Simulation summary

CaLaGdCu6 (P6/mmm)
functional: HSE
near-Fermi-level density of states (DOS, window half-width ≈ 0.4 eV): 0.477 states/eV per atom
near-EF spin polarization: 6.92 %
maximum local spin moment: 7.266 μ_B